Relaxed structures from a DFT study of these cases:
- a 2-atom Mg cluster on W(110), with half a layer of O in threefold hollows (2×1)
- a single Mg adatom on W(110), with half a layer of O in threefold hollows (2×1)
- a 3-atom Mg cluster on W(110), with half a layer of O in threefold hollows (2×1)

They can include metastable forms and reference structures, such as a clean host or a free molecule. Learned potentials proposed many of the starting structures, and made any amorphous part.

A slab (MgO8W64), relaxed in r2SCAN+rVV10 with the first 32 atoms held:
73
Lattice="10.9511 0 0 -3.6504 10.3248 0 0 0 26.4" pbc="T T F"
W 0.913 1.291 2
W 3.65 1.291 2
W 6.388 1.291 2
W 9.126 1.291 2
W 0 3.872 2
W 2.738 3.872 2
W 5.476 3.872 2
W 8.213 3.872 2
W -0.913 6.453 2
W 1.825 6.453 2
W 4.563 6.453 2
W 7.301 6.453 2
W -1.825 9.034 2
W 0.913 9.034 2
W 3.65 9.034 2
W 6.388 9.034 2
W 0 0 4.235
W 2.738 0 4.235
W 5.476 0 4.235
W 8.213 0 4.235
W -0.913 2.581 4.235
W 1.825 2.581 4.235
W 4.563 2.581 4.235
W 7.301 2.581 4.235
W -1.825 5.162 4.235
W 0.913 5.162 4.235
W 3.65 5.162 4.235
W 6.388 5.162 4.235
W -2.738 7.744 4.235
W 0 7.744 4.235
W 2.738 7.744 4.235
W 5.476 7.744 4.235
W 0.915 1.31 6.485
W 3.636 1.308 6.455
W 6.381 1.297 6.499
W 9.106 1.306 6.455
W -0.011 3.882 6.502
W 2.72 3.887 6.458
W 5.467 3.88 6.5
W 8.197 3.885 6.467
W -0.929 6.468 6.511
W 1.808 6.463 6.459
W 4.556 6.459 6.497
W 7.286 6.465 6.467
W -1.831 9.046 6.499
W 0.896 9.044 6.46
W 3.639 9.04 6.494
W 6.368 9.046 6.458
W 10.82 0.102 8.617
W 5.378 0.085 8.669
W 1.822 2.536 8.717
W 7.315 2.559 8.717
W 4.46 2.66 8.666
W 9.941 2.661 8.674
W 0.925 5.128 8.72
W 6.402 5.133 8.721
W 3.548 5.237 8.661
W 9.024 5.253 8.678
W 0.016 7.723 8.733
W 5.481 7.705 8.716
W 2.627 7.828 8.662
W 8.092 7.833 8.67
W -0.894 10.31 8.69
W 4.569 10.298 8.715
O 6.811 0.907 9.867
O 0.424 3.489 9.871
O 5.89 3.483 9.862
O -0.483 6.059 9.87
O 4.969 6.053 9.864
O 4.073 8.644 9.86
O 1.445 0.876 10.009
O -1.284 8.647 10.009
Mg -2.71 9.543 11.006

A slab (MgO8W64), relaxed in RPBE with the first 32 atoms held:
73
Lattice="10.9511 0 0 -3.6504 10.3248 0 0 0 26.4" pbc="T T F"
W 0.913 1.291 2
W 3.65 1.291 2
W 6.388 1.291 2
W 9.126 1.291 2
W 0 3.872 2
W 2.738 3.872 2
W 5.476 3.872 2
W 8.213 3.872 2
W -0.913 6.453 2
W 1.825 6.453 2
W 4.563 6.453 2
W 7.301 6.453 2
W -1.825 9.034 2
W 0.913 9.034 2
W 3.65 9.034 2
W 6.388 9.034 2
W 0 0 4.235
W 2.738 0 4.235
W 5.476 0 4.235
W 8.213 0 4.235
W -0.913 2.581 4.235
W 1.825 2.581 4.235
W 4.563 2.581 4.235
W 7.301 2.581 4.235
W -1.825 5.162 4.235
W 0.913 5.162 4.235
W 3.65 5.162 4.235
W 6.388 5.162 4.235
W -2.738 7.744 4.235
W 0 7.744 4.235
W 2.738 7.744 4.235
W 5.476 7.744 4.235
W 0.914 1.308 6.529
W 3.633 1.308 6.5
W 6.381 1.295 6.547
W 9.107 1.306 6.499
W 2.719 3.889 6.501
W 5.466 3.879 6.547
W 8.195 3.884 6.512
W 1.805 6.464 6.504
W 4.556 6.459 6.544
W 7.284 6.465 6.512
W -1.831 9.045 6.544
W 0.892 9.045 6.507
W 3.64 9.04 6.541
W 6.368 9.046 6.503
W -0.011 3.881 6.55
W -0.931 6.467 6.56
W 10.82 0.098 8.703
W 4.456 2.666 8.75
W 3.542 5.243 8.744
W 2.623 7.83 8.748
W 5.372 0.091 8.752
W 1.814 2.545 8.805
W 7.304 2.565 8.803
W 9.937 2.665 8.759
W 0.912 5.136 8.808
W 6.389 5.139 8.808
W 9.018 5.255 8.763
W 0.008 7.731 8.823
W 5.47 7.713 8.804
W 8.091 7.838 8.755
W -0.905 10.315 8.786
W 4.56 10.304 8.802
O 6.809 0.909 9.993
O 0.421 3.491 9.997
O 5.888 3.485 9.99
O -0.491 6.063 9.997
O 4.966 6.057 9.991
O 4.069 8.648 9.988
O 1.461 0.902 10.138
O -1.266 8.658 10.145
Mg -2.764 9.534 11.155

A slab (MgO8W64), relaxed in PBEsol with the first 32 atoms held:
73
Lattice="10.9511 0 0 -3.6504 10.3248 0 0 0 26.4" pbc="T T F"
W 0.913 1.291 2
W 3.65 1.291 2
W 6.388 1.291 2
W 9.126 1.291 2
W 0 3.872 2
W 2.738 3.872 2
W 5.476 3.872 2
W 8.213 3.872 2
W -0.913 6.453 2
W 1.825 6.453 2
W 4.563 6.453 2
W 7.301 6.453 2
W -1.825 9.034 2
W 0.913 9.034 2
W 3.65 9.034 2
W 6.388 9.034 2
W 0 0 4.235
W 2.738 0 4.235
W 5.476 0 4.235
W 8.213 0 4.235
W -0.913 2.581 4.235
W 1.825 2.581 4.235
W 4.563 2.581 4.235
W 7.301 2.581 4.235
W -1.825 5.162 4.235
W 0.913 5.162 4.235
W 3.65 5.162 4.235
W 6.388 5.162 4.235
W -2.738 7.744 4.235
W 0 7.744 4.235
W 2.738 7.744 4.235
W 5.476 7.744 4.235
W 3.634 1.31 6.444
W 9.105 1.308 6.444
W 2.719 3.889 6.447
W 1.806 6.464 6.449
W 0.893 9.045 6.45
W 6.367 9.046 6.447
W 0.913 1.31 6.468
W 6.379 1.297 6.485
W -0.013 3.882 6.488
W 5.465 3.881 6.486
W 8.195 3.885 6.456
W -0.932 6.469 6.497
W 4.555 6.459 6.482
W 7.285 6.465 6.455
W -1.833 9.046 6.482
W 3.639 9.042 6.48
W 5.377 0.094 8.646
W 10.822 0.108 8.597
W 4.461 2.67 8.644
W 3.548 5.249 8.64
W 2.628 7.835 8.642
W 8.096 7.839 8.646
W 1.812 2.539 8.691
W 7.305 2.562 8.69
W 9.94 2.671 8.652
W 0.915 5.133 8.693
W 6.391 5.136 8.694
W 9.025 5.26 8.655
W 0.009 7.727 8.707
W 5.472 7.71 8.691
W -0.903 10.311 8.666
W 4.561 10.301 8.689
O 6.816 0.908 9.844
O 0.43 3.492 9.847
O 5.897 3.483 9.84
O -0.479 6.062 9.847
O 4.979 6.056 9.842
O 4.079 8.646 9.84
O 1.453 0.888 9.98
O -1.279 8.651 9.982
Mg -2.739 9.536 10.979

A slab (Mg2O8W64), relaxed in r2SCAN+rVV10 with the first 32 atoms held:
74
Lattice="10.9511 0 0 -3.6504 10.3248 0 0 0 26.4" pbc="T T F"
W 0.913 1.291 2
W 3.65 1.291 2
W 6.388 1.291 2
W 9.126 1.291 2
W 0 3.872 2
W 2.738 3.872 2
W 5.476 3.872 2
W 8.213 3.872 2
W -0.913 6.453 2
W 1.825 6.453 2
W 4.563 6.453 2
W 7.301 6.453 2
W -1.825 9.034 2
W 0.913 9.034 2
W 3.65 9.034 2
W 6.388 9.034 2
W 0 0 4.235
W 2.738 0 4.235
W 5.476 0 4.235
W 8.213 0 4.235
W -0.913 2.581 4.235
W 1.825 2.581 4.235
W 4.563 2.581 4.235
W 7.301 2.581 4.235
W -1.825 5.162 4.235
W 0.913 5.162 4.235
W 3.65 5.162 4.235
W 6.388 5.162 4.235
W -2.738 7.744 4.235
W 0 7.744 4.235
W 2.738 7.744 4.235
W 5.476 7.744 4.235
W 0.899 1.306 6.512
W 3.631 1.304 6.47
W 6.374 1.294 6.484
W 9.115 1.302 6.466
W -0.009 3.883 6.505
W 2.72 3.88 6.459
W 5.459 3.872 6.482
W 8.196 3.888 6.457
W -0.916 6.465 6.499
W 1.808 6.471 6.453
W 4.551 6.464 6.485
W 7.285 6.471 6.451
W -1.834 9.046 6.5
W 3.638 9.041 6.493
W 6.372 9.049 6.46
W 0.892 9.051 6.461
W 5.37 0.08 8.661
W 10.846 0.089 8.675
W 7.292 2.52 8.663
W 1.847 2.567 8.733
W 4.458 2.696 8.667
W 9.898 2.684 8.7
W 6.367 5.139 8.666
W 0.933 5.156 8.679
W 8.974 5.232 8.681
W 3.562 5.251 8.664
W 0.004 7.711 8.713
W 5.487 7.716 8.704
W 2.635 7.826 8.663
W 8.117 7.834 8.663
W -0.908 10.299 8.722
W 4.579 10.289 8.712
O 1.33 0.905 9.871
O 6.807 0.872 9.855
O 5.005 6.071 9.871
O 4.067 8.637 9.853
O -1.396 8.652 9.864
O 0.515 3.492 9.995
O 6.012 3.455 9.997
O -0.359 6.056 9.993
Mg 7.569 4.07 11.1
Mg -0.599 4.537 11.249

A slab (Mg2O8W64, net moment 0.3 μB), relaxed in r2SCAN+rVV10 with the first 32 atoms held:
74
Lattice="10.9511 0 0 -3.6504 10.3248 0 0 0 26.4" pbc="T T F"
W 0.913 1.291 2
W 3.65 1.291 2
W 6.388 1.291 2
W 9.126 1.291 2
W 0 3.872 2
W 2.738 3.872 2
W 5.476 3.872 2
W 8.213 3.872 2
W -0.913 6.453 2
W 1.825 6.453 2
W 4.563 6.453 2
W 7.301 6.453 2
W -1.825 9.034 2
W 0.913 9.034 2
W 3.65 9.034 2
W 6.388 9.034 2
W 0 0 4.235
W 2.738 0 4.235
W 5.476 0 4.235
W 8.213 0 4.235
W -0.913 2.581 4.235
W 1.825 2.581 4.235
W 4.563 2.581 4.235
W 7.301 2.581 4.235
W -1.825 5.162 4.235
W 0.913 5.162 4.235
W 3.65 5.162 4.235
W 6.388 5.162 4.235
W -2.738 7.744 4.235
W 0 7.744 4.235
W 2.738 7.744 4.235
W 5.476 7.744 4.235
W 9.106 1.31 6.449
W 6.373 9.051 6.448
W 0.914 1.31 6.491
W 3.633 1.312 6.458
W 6.378 1.298 6.495
W -0.012 3.886 6.51
W 2.723 3.888 6.479
W 5.461 3.874 6.492
W 8.202 3.886 6.469
W -0.924 6.467 6.517
W 1.808 6.459 6.46
W 4.551 6.453 6.487
W 7.29 6.465 6.466
W -1.825 9.045 6.497
W 0.897 9.046 6.463
W 3.637 9.043 6.485
W 10.84 0.114 8.604
W 5.437 7.712 8.649
W 5.378 0.095 8.662
W 1.818 2.523 8.731
W 7.317 2.551 8.711
W 4.457 2.66 8.677
W 9.942 2.671 8.675
W 0.937 5.125 8.724
W 6.388 5.107 8.685
W 3.561 5.276 8.671
W 9.009 5.258 8.718
W 0.021 7.716 8.722
W 2.642 7.822 8.665
W 8.06 7.823 8.71
W -0.899 10.3 8.695
W 4.584 10.297 8.703
O 6.814 0.895 9.855
O 5.894 3.444 9.868
O 0.427 3.482 9.881
O -0.455 6.053 9.88
O 4.1 8.656 9.86
O 1.387 0.814 10.016
O 5.128 6.065 10.009
O -1.23 8.676 9.994
Mg 6.771 6.696 11.053
Mg -2.673 9.443 11.085

A slab (Mg2O8W64), relaxed in RPBE with the first 32 atoms held:
74
Lattice="10.9511 0 0 -3.6504 10.3248 0 0 0 26.4" pbc="T T F"
W 0.913 1.291 2
W 3.65 1.291 2
W 6.388 1.291 2
W 9.126 1.291 2
W 0 3.872 2
W 2.738 3.872 2
W 5.476 3.872 2
W 8.213 3.872 2
W -0.913 6.453 2
W 1.825 6.453 2
W 4.563 6.453 2
W 7.301 6.453 2
W -1.825 9.034 2
W 0.913 9.034 2
W 3.65 9.034 2
W 6.388 9.034 2
W 0 0 4.235
W 2.738 0 4.235
W 5.476 0 4.235
W 8.213 0 4.235
W -0.913 2.581 4.235
W 1.825 2.581 4.235
W 4.563 2.581 4.235
W 7.301 2.581 4.235
W -1.825 5.162 4.235
W 0.913 5.162 4.235
W 3.65 5.162 4.235
W 6.388 5.162 4.235
W -2.738 7.744 4.235
W 0 7.744 4.235
W 2.738 7.744 4.235
W 5.476 7.744 4.235
W 3.63 1.305 6.515
W 6.376 1.293 6.534
W 9.113 1.303 6.512
W 2.718 3.881 6.507
W 5.46 3.871 6.53
W 8.196 3.888 6.505
W -0.915 6.462 6.547
W 1.807 6.471 6.501
W 4.552 6.461 6.535
W 7.286 6.471 6.499
W -1.834 9.043 6.549
W 3.64 9.04 6.543
W 6.372 9.049 6.506
W 0.892 9.051 6.505
W 0.9 1.303 6.562
W -0.008 3.88 6.554
W 5.368 0.085 8.747
W 3.556 5.255 8.75
W 2.632 7.831 8.748
W 8.115 7.835 8.75
W 10.844 0.091 8.761
W 7.287 2.532 8.761
W 1.838 2.571 8.825
W 4.454 2.695 8.753
W 9.9 2.684 8.782
W 6.365 5.141 8.759
W 0.92 5.157 8.775
W 8.979 5.233 8.772
W -0.004 7.713 8.802
W 5.479 7.719 8.793
W -0.915 10.303 8.81
W 4.569 10.294 8.801
O 1.332 0.904 10.001
O 6.806 0.875 9.987
O 5.006 6.071 10
O 4.069 8.641 9.983
O -1.395 8.655 9.994
O 0.518 3.494 10.131
O 5.996 3.457 10.128
O -0.353 6.071 10.131
Mg 7.559 4.111 11.272
Mg -0.613 4.54 11.438

A slab (Mg2O8W64), relaxed in PBEsol with the first 32 atoms held:
74
Lattice="10.9511 0 0 -3.6504 10.3248 0 0 0 26.4" pbc="T T F"
W 0.913 1.291 2
W 3.65 1.291 2
W 6.388 1.291 2
W 9.126 1.291 2
W 0 3.872 2
W 2.738 3.872 2
W 5.476 3.872 2
W 8.213 3.872 2
W -0.913 6.453 2
W 1.825 6.453 2
W 4.563 6.453 2
W 7.301 6.453 2
W -1.825 9.034 2
W 0.913 9.034 2
W 3.65 9.034 2
W 6.388 9.034 2
W 0 0 4.235
W 2.738 0 4.235
W 5.476 0 4.235
W 8.213 0 4.235
W -0.913 2.581 4.235
W 1.825 2.581 4.235
W 4.563 2.581 4.235
W 7.301 2.581 4.235
W -1.825 5.162 4.235
W 0.913 5.162 4.235
W 3.65 5.162 4.235
W 6.388 5.162 4.235
W -2.738 7.744 4.235
W 0 7.744 4.235
W 2.738 7.744 4.235
W 5.476 7.744 4.235
W 8.195 3.888 6.448
W 1.808 6.471 6.445
W 7.286 6.472 6.445
W 0.899 1.305 6.501
W 3.631 1.305 6.46
W 6.374 1.292 6.472
W 9.114 1.302 6.456
W -0.009 3.879 6.492
W 2.719 3.881 6.45
W 5.458 3.871 6.471
W -0.917 6.462 6.486
W 4.551 6.463 6.476
W -1.836 9.045 6.488
W 3.638 9.041 6.483
W 6.373 9.05 6.452
W 0.892 9.051 6.451
W 5.374 0.088 8.639
W 7.287 2.524 8.644
W 4.463 2.7 8.65
W 6.363 5.139 8.647
W 3.56 5.258 8.644
W 2.637 7.837 8.643
W 8.121 7.842 8.646
W 10.852 0.097 8.657
W 1.845 2.569 8.711
W 9.904 2.687 8.679
W 0.924 5.152 8.658
W 8.983 5.236 8.665
W -0.004 7.706 8.689
W 5.482 7.716 8.683
W -0.912 10.298 8.697
W 4.575 10.292 8.689
O 6.818 0.874 9.837
O 4.078 8.641 9.834
O -1.382 8.655 9.847
O 1.345 0.906 9.852
O 5.01 6.07 9.851
O 0.523 3.489 9.972
O 6 3.454 9.971
O -0.353 6.065 9.974
Mg 7.583 4.085 11.065
Mg -0.604 4.533 11.231

A slab (Mg3O8W64), relaxed in r2SCAN+rVV10 with the first 32 atoms held:
75
Lattice="10.9511 0 0 -3.6504 10.3248 0 0 0 26.4" pbc="T T F"
W 0.913 1.291 2
W 3.65 1.291 2
W 6.388 1.291 2
W 9.126 1.291 2
W 0 3.872 2
W 2.738 3.872 2
W 5.476 3.872 2
W 8.213 3.872 2
W -0.913 6.453 2
W 1.825 6.453 2
W 4.563 6.453 2
W 7.301 6.453 2
W -1.825 9.034 2
W 0.913 9.034 2
W 3.65 9.034 2
W 6.388 9.034 2
W 0 0 4.235
W 2.738 0 4.235
W 5.476 0 4.235
W 8.213 0 4.235
W -0.913 2.581 4.235
W 1.825 2.581 4.235
W 4.563 2.581 4.235
W 7.301 2.581 4.235
W -1.825 5.162 4.235
W 0.913 5.162 4.235
W 3.65 5.162 4.235
W 6.388 5.162 4.235
W -2.738 7.744 4.235
W 0 7.744 4.235
W 2.738 7.744 4.235
W 5.476 7.744 4.235
W 3.634 1.3 6.438
W 0.898 1.3 6.488
W 6.396 1.299 6.484
W 9.106 1.311 6.474
W -0.007 3.879 6.504
W 2.72 3.888 6.453
W 5.476 3.889 6.469
W 8.193 3.881 6.461
W -0.921 6.452 6.494
W 1.825 6.459 6.481
W 4.541 6.472 6.509
W 7.289 6.463 6.482
W -1.84 9.031 6.48
W 0.901 9.038 6.459
W 3.646 9.045 6.513
W 6.371 9.046 6.46
W 4.47 2.648 8.585
W 8.241 0.008 8.706
W 5.336 0.056 8.652
W 10.87 0.089 8.674
W 1.849 2.547 8.709
W 7.226 2.578 8.725
W 9.929 2.686 8.675
W 0.95 5.126 8.722
W 6.4 5.12 8.65
W 3.622 5.187 8.701
W 9.028 5.226 8.682
W 0.011 7.674 8.705
W 5.521 7.742 8.722
W 2.608 7.828 8.711
W 8.135 7.883 8.668
W -0.932 10.281 8.654
O 1.368 0.899 9.876
O 0.432 3.459 9.857
O -0.488 6.008 9.878
O 5.063 6.071 9.86
O -1.282 8.613 10.036
O 4.204 8.613 10.01
O 7.045 0.889 10.142
Mg 5.36 1.681 11.102
Mg 0.226 9.369 11.104
Mg 3.072 9.559 11.24
O 1.55 10.323 12.089

A slab (Mg3O8W64), relaxed in RPBE with the first 32 atoms held:
75
Lattice="10.9511 0 0 -3.6504 10.3248 0 0 0 26.4" pbc="T T F"
W 0.913 1.291 2
W 3.65 1.291 2
W 6.388 1.291 2
W 9.126 1.291 2
W 0 3.872 2
W 2.738 3.872 2
W 5.476 3.872 2
W 8.213 3.872 2
W -0.913 6.453 2
W 1.825 6.453 2
W 4.563 6.453 2
W 7.301 6.453 2
W -1.825 9.034 2
W 0.913 9.034 2
W 3.65 9.034 2
W 6.388 9.034 2
W 0 0 4.235
W 2.738 0 4.235
W 5.476 0 4.235
W 8.213 0 4.235
W -0.913 2.581 4.235
W 1.825 2.581 4.235
W 4.563 2.581 4.235
W 7.301 2.581 4.235
W -1.825 5.162 4.235
W 0.913 5.162 4.235
W 3.65 5.162 4.235
W 6.388 5.162 4.235
W -2.738 7.744 4.235
W 0 7.744 4.235
W 2.738 7.744 4.235
W 5.476 7.744 4.235
W 0.899 1.296 6.533
W 3.633 1.299 6.48
W 6.397 1.296 6.53
W 9.104 1.31 6.518
W 2.718 3.888 6.498
W 5.474 3.885 6.51
W 8.192 3.883 6.503
W -0.921 6.452 6.542
W 1.821 6.459 6.528
W 7.286 6.463 6.525
W -1.84 9.029 6.522
W 0.9 9.037 6.507
W 6.365 9.046 6.507
W -0.007 3.877 6.553
W 4.539 6.469 6.559
W 3.643 9.043 6.564
W 5.326 0.048 8.743
W 4.471 2.639 8.667
W 6.393 5.123 8.731
W -0.941 10.281 8.743
W 8.231 0.017 8.806
W 10.859 0.097 8.754
W 1.839 2.55 8.796
W 7.222 2.585 8.81
W 9.928 2.689 8.753
W 0.938 5.13 8.811
W 3.614 5.185 8.787
W 9.025 5.238 8.765
W 0 7.679 8.8
W 5.509 7.743 8.814
W 2.608 7.824 8.803
W 8.128 7.879 8.752
O 1.366 0.897 10
O 0.431 3.46 9.985
O -0.49 6.009 10.011
O 5.064 6.053 9.991
O -1.308 8.607 10.163
O 4.224 8.62 10.154
O 7.124 0.954 10.308
Mg 5.337 1.73 11.233
Mg 0.216 9.401 11.242
Mg 3.076 9.59 11.396
O 5.188 0.035 12.284

A slab (Mg3O8W64), relaxed in PBEsol with the first 32 atoms held:
75
Lattice="10.9511 0 0 -3.6504 10.3248 0 0 0 26.4" pbc="T T F"
W 0.913 1.291 2
W 3.65 1.291 2
W 6.388 1.291 2
W 9.126 1.291 2
W 0 3.872 2
W 2.738 3.872 2
W 5.476 3.872 2
W 8.213 3.872 2
W -0.913 6.453 2
W 1.825 6.453 2
W 4.563 6.453 2
W 7.301 6.453 2
W -1.825 9.034 2
W 0.913 9.034 2
W 3.65 9.034 2
W 6.388 9.034 2
W 0 0 4.235
W 2.738 0 4.235
W 5.476 0 4.235
W 8.213 0 4.235
W -0.913 2.581 4.235
W 1.825 2.581 4.235
W 4.563 2.581 4.235
W 7.301 2.581 4.235
W -1.825 5.162 4.235
W 0.913 5.162 4.235
W 3.65 5.162 4.235
W 6.388 5.162 4.235
W -2.738 7.744 4.235
W 0 7.744 4.235
W 2.738 7.744 4.235
W 5.476 7.744 4.235
W 3.634 1.3 6.427
W 2.719 3.89 6.443
W 8.192 3.881 6.449
W 0.899 9.037 6.448
W 6.369 9.047 6.449
W 0.899 1.299 6.474
W 6.396 1.298 6.47
W 9.105 1.312 6.46
W -0.007 3.879 6.49
W 5.473 3.888 6.456
W -0.922 6.452 6.478
W 1.822 6.459 6.468
W 4.539 6.472 6.496
W 7.288 6.464 6.47
W -1.839 9.031 6.463
W 3.645 9.044 6.5
W 5.339 0.057 8.633
W 10.867 0.097 8.65
W 4.469 2.646 8.564
W 6.397 5.125 8.624
W 8.139 7.888 8.649
W -0.939 10.282 8.633
W 8.236 0.01 8.681
W 1.842 2.549 8.684
W 7.222 2.578 8.699
W 9.928 2.694 8.65
W 0.941 5.128 8.696
W 3.619 5.193 8.678
W 9.029 5.239 8.655
W 0.003 7.678 8.681
W 5.518 7.74 8.698
W 2.613 7.829 8.691
O 0.437 3.462 9.833
O 5.068 6.067 9.837
O 1.368 0.9 9.851
O -0.478 6.013 9.856
O -1.297 8.612 10.005
O 4.213 8.619 9.98
O 7.056 0.908 10.109
Mg 5.341 1.698 11.072
Mg 0.233 9.382 11.066
Mg 3.065 9.568 11.21
O 5.199 0.014 12.074
